BEEF-vdW on rev-vdW-DF2 geometries predicts that an ordered monolayer of the carboxylic acid C12H25NO2 (R-COOH → RCOO* + ½ H2, R = 11-aminoundecyl) on unmodified platinum (111) (molecular coverage 4.28 nm⁻², 2 per periodic cell) (remark: this kind of calculation missed its lab check; such changes were mostly too negative) has a work function shift ΔΦ on coating of -2.53 eV. BEEF-vdW on rev-vdW-DF2 geometries gives an ordered monolayer of the carboxylic acid C3H6O2 (R-COOH → RCOO* + ½ H2, R = ethyl) on unmodified iridium (111) (molecular coverage 5.24 nm⁻², 1 per periodic cell) (remark: this kind of calculation missed its lab check; such changes were mostly too negative) a work function shift ΔΦ on coating of -2.11 eV. optB88-vdW on rev-vdW-DF2 geometries gives an ordered monolayer of the carboxylic acid C3H6O2 (R-COOH → RCOO* + ½ H2, R = ethyl) on unmodified tantalum (110) (molecular coverage 5.21 nm⁻², 2 per periodic cell) (remark: this kind of calculation missed its lab check; such changes were mostly too negative; noisy by about 0.05 eV; a carboxylate has bent over, and binds through its carbon too) a work function shift ΔΦ on coating of -1.21 eV. rev-vdW-DF2 predicts that an ordered monolayer of the thiol C6H6S (R-SH → RS* + ½ H2, R = phenyl) on bare Re(0001) (3.81 molecules per nm², 2 per cell) (remark: this kind of calculation missed its lab check; such changes were mostly too negative; a ring has leant over, and binds through its carbons) has a work function shift ΔΦ on coating of -1.66 eV. optB88-vdW on rev-vdW-DF2 geometries predicts that an ordered monolayer of the phosphonic acid C12H11O3P (R-PO(OH)2 → RPO3H* + ½ H2, R = biphenyl-4-yl) on unmodified rhodium (111) (molecular coverage 4.02 nm⁻², 2 per periodic cell) (remark: this kind of calculation missed its lab check; such changes were mostly too negative; noisy by about 0.05 eV) has a work function shift ΔΦ on coating of -1.65 eV. rev-vdW-DF2 gives an ordered monolayer of the alcohol C8H18O (R-OH → RO* + ½ H2, R = octyl) on unmodified nickel (111) (molecular coverage 3.85 nm⁻², 1 per periodic cell) (remark: this kind of calculation missed its lab check; such changes were mostly too negative) a work function shift ΔΦ on coating of -1.93 eV. rev-vdW-DF2 predicts that an ordered monolayer of the carboxylic acid C13H23F3O2 (R-COOH → RCOO* + ½ H2, R = 12,12,12-trifluorododecyl) on bare RuAl(110) (3.19 molecules per nm², 2 per cell) (remark: this kind of calculation missed its lab check; r2SCAN+rVV10's magnetism here may be an artefact; such changes were mostly too negative) has a work function shift ΔΦ on coating of -0.44 eV. r2SCAN+rVV10 on rev-vdW-DF2 geometries gives an ordered monolayer of the phosphonic acid C4H11O3P (R-PO(OH)2 → RPO3H* + H*, R = butyl, H* on a surface anion) on clean RuO₂(110) surface (molecular coverage 5.1 nm⁻², 2 per periodic cell) (remark: this kind of calculation missed its lab check; r2SCAN+rVV10's magnetism here may be an artefact; such changes were mostly too negative; not every molecule is bonded to the surface; a proton has passed between the heads, so the equation gives their average form; without spin, though the layer may be magnetic) a work function shift ΔΦ on coating of -0.43 eV.